Computed values

RhPt₂Cu₅ (I4/mmm, No. 139) by MACE-MPA-0 (machine-learned potential) => enthalpy of formation -0.07 eV/atom
LaMnRuP2 (I-4m2) by r²SCAN (remark: doubtful: it includes the strain energy of another functional's geometry) => enthalpy of formation -0.96 eV/atom